{"formula": "attack of water on SiF3-OZr(OH)3 (a cluster representing zirconium silicate) that breaks the Si–O bond in aqueous solution", "case": "microsolvated by 3 additional waters, in pure water, associative channel", "xc": "PBE0-D3(BJ)/SMD//B3LYP-D4", "remark": "this method missed its lab check; in ωB97M-V/SMD it lies below a neighboring minimum, so is no barrier from that side; includes the metal's uptake of water; the metal may hold too few waters; forms with a further bridge, which can be much lower, were left out", "Gibbs energy of the fourth transition state relative to the separated reactants (H transfer, 25 °C) [kJ/mol]": -8.5}
{"formula": "the aqueous cleavage of the Si-Si bond of Si(OH)-Si at a corner of a ten-atom cage cut from silicon and capped with H, as on a (111) face (a cluster model of silicon) by HF2⁻ with NH4⁺", "case": "3 further explicit waters, etchant at 1 mol/L, its parts already together, associative path", "xc": "B3LYP-D4/C-PCM", "remark": "this method missed its lab check", "Gibbs energy rise at 25 °C (between the two points that set ωB97M-V's barrier) [kJ/mol]": 83.5}